Computed values

crystal & symmetry & system & method & remark & result \\
\hline
orthorhombic N₆Nb₃Ta₂Zr & Amm2 & O incorporated on the N sublattice (O_N) (next to 3 Nb, 2 Ta and 1 Zr), doped with 16.7% oxygen & LAK & - & DOS near E_F (about ±0.4 eV) 0.171 states/eV per atom \\
tetragonal CoFe₂Mn & P4mm & - & LAK & - & net magnetization 2.66 μB/atom \\
rock salt BaSe (110) surface & Fm-3m & slab thickness = 9.4 Å & GGA-PBE & - & surface energy σ 0.57 J/m² \\
tetragonal Cl₂Cs₂I₄Sn & I4/mmm & - & PET-OMat-S (machine-learned potential) & - & frequency of the highest optical mode at Γ in the computed cell 255.7 1/cm; enthalpy of mixing ΔH_mix from the Fm-3m end members Cs₂SnI₆ and Cs₂SnCl₆ 16.24 meV atom⁻¹ \\
B20 GeMn (001) surface & - & slab thickness = 9.4 Å & GGA-PBEsol & - & net magnetization 0.98 μB/atom \\
Te₂W & - & Ta incorporated on the W sublattice (Ta_W) in a sheet, doped with 25% tantalum & GGA-PBEsol & - & thickness between the outermost atoms 3.755 angstrom; average nearest-neighbor distance at the 6-coordinate dopant site 2.769 angstrom; relative change in area per atom 1.028 % \\
trigonal As₂NiO₆ (11-20) surface & P-31m & slab thickness = 7.3 Å & GGA-PBE & - & nearest-neighbor distance averaged over all atoms 1.820 angstrom; height difference between the highest and lowest nuclei in the film 6.942 angstrom; smallest interatomic separation 1.741 angstrom \\
rhombohedral CrN₂W & R3 & - & r²SCAN & - & calculated energy band gap 0.00 eV \\
hexagonal AsBr₂KSn₂ (11-20) surface & P-6m2 & slab thickness = 6.3 Å & r²SCAN & - & nearest-neighbor distance averaged over all atoms 2.933 angstrom; height difference between the highest and lowest nuclei in the film 4.753 angstrom; smallest interatomic separation 2.666 angstrom \\
cubic MgNi₂Sn (110) surface & Fm-3m & slab thickness = 6.5 Å & GGA-PBEsol & - & surface energy σ 1.23 J/m² \\
orthorhombic Co₂CuNi₂ (001) surface & Immm & slab thickness = 6.2 Å & EAM (force field) & - & surface energy σ 2.29 J/m² \\
trigonal BrPZn₂ & P3m1 & two-dimensional structure, 1L & PBE+D3(BJ) & - & cleavage energy E_cl 0.30 J/m² \\
2H-Si₀.₅Ge₀.₅ (11-20) surface & - & 5.9 Å thick hydrogen-passivated film & GGA-PBE & - & γ (relative to bulk and molecular H₂) 0.234 J/m² \\
cubic InRu & Pm-3m & Ti incorporated on the In sublattice (Ti_In), 1 out of 16 & PET-OMat-S (machine-learned potential) & - & substitutional energy -1.98 eV \\
tetragonal Br₄Cd₃F₂ & I4/mmm & - & SevenNet-0 (machine-learned potential) & - & V/N 31.4 Å3/atom \\
monoclinic ordered W₀.₇₅Mo₀.₂₅SeTe & Pm & - & GGA-PBEsol & doubtful & m_e* 0.69 m_e \\
GeSiCSn & Pm & - & revTPSS & - & DOS near E_F (about ±0.4 eV) 0.099 states/eV per atom \\
triclinic AlIn₅P₆ & P1 & neutral antisite Al on the In sublattice (Al_In) (site 3 of 5), 24 atoms/cell & GGA-PBEsol & - & calculated max. energy gap near E_F 0.996 eV; calculated E_gap (HOMO-LUMO) 0.996 eV \\
Janus SnSSe & P3m1 & sheet, 2 layers & HSEsol & - & calculated E_g (direct) 1.867 eV \\
cubic antiperovskite ClLi₃O & - & neutral O vacancy (V_O), 40 atoms per supercell, pure elements as reference & GGA-PBEsol & - & formation energy E_f 6.78 eV \\
Bi₂Sb₄Se₄Te₅ & - & two-dimensional structure & PET-OMAD-S (machine-learned potential) & - & mixing enthalpy ΔH_mix with respect to Bi₂Sb₄Te₉ and Bi₂Sb₄Se₉ in the same 2D structure 10.68 meV atom⁻¹ \\
L12 NbCo3 & Pm-3m & (111) surface, 6.2 Å film & vdW-DF-cx & - & WF 4.66 eV \\
ZnGeN2 & P3m1 & (11-20) surface, 4.8 Å film & GGA-PBE & - & electron affinity χ 5.08 eV \\
TiBr3 & - & Ru substituting for Ti in a sheet, 1 in 8 & HSEsol & - & total spin moment per cell 6 Bohr magnetons; largest atomic spin magnetic moment 0.848 Bohr magnetons \\